DFT results

Compound, Symmetry, System, Theory, Remark, Result, experimental value
TaSbO4, Pnna, -, "HSE06 with spin-orbit coupling where it matters, at 300 K", -, electron density-of-states effective mass (HSE06) 3.14 m0, -
corundum-type V2O3, -, -, r2SCAN+rVV10, -, formation energy -2.70 eV per atom, "formation enthalpy -1218.8 kJ/mol, or -2.5264 eV/atom (hexagonal, 298 K)"
Sc23TcSe24S24, P1, -, HSE, -, theoretical E_gap 1.68 eV, -
ScGa7Se20, Cm, -, G0W0 with spin-orbit coupling, -, theoretical E_gap 1.76 eV, -
Mg2MnIr5B2, P4/mbm, -, r²SCAN, -, magnetic moment per atom 0.00 Bohr magnetons per atom, -
RuSbS, P21/c, -, derived from a search for surface states (r2SCAN), may differ on a face or cut of like energy, fraction of the bulk semilocal band gap retained at the surface 32 %, -
Co8Ni23Ru, P4/mmm, -, r²SCAN, -, formation energy 0.03 eV per atom, -
La2Cu2Ag, Cmmm, (041) surface, r²SCAN, -, E_surf 0.88 J/m², -
HfZr7N8, Fm-3m, -, r²SCAN, -, formation energy -1.93 eV per atom, -
Ni6PtSb, Fm-3m, -, r²SCAN, -, specific surface energy of the easiest face in its most favourable termination 1.09 J/m²; electron work function for the energetically most favorable surface orientation and termination 4.75 eV, -
AgInCr4S8, F-43m, -, "a learned potential, on slabs that it relaxed and DFT didn't", -, "Wulff-averaged surface energy from slabs optimized by a machine learning interatomic potential without DFT relaxation 0.84 J/m²; Wulff area fraction of the main facet family from slabs relaxed with a machine-learning potential but not with DFT 50 %; Wulff shape flatness (MLIP-relaxed slabs, no DFT relaxation) 1; elongation of the Wulff polyhedron based on surface slabs relaxed by a machine-learned force field instead of DFT 1; sphericity Ψ of the Wulff construction from slabs optimized with a machine-learned interatomic potential and not with DFT 0.93", -
ScCuSi, Pnma, -, r²SCAN, -, K0 121 GPa, -
MnSi15N32, R-3, -, HSE, -, theoretical E_gap 3.43 eV, -
β-MnNi, -, -, r²SCAN, -, ρ_calc 7.58 g/cc; formation energy with respect to competing phases -66 meV per atom; cohesive energy per atom 4.22 eV per atom; electronic DOS g(EF) 0.50 per eV per atom, -
Pt7Al, Fm-3m, -, r²SCAN, -, formation energy -0.35 eV per atom, -
Mg4RuIn8Sn3As16, I-4m2, -, HSEsol, -, cell volume per atom 26.8 Å3/atom, -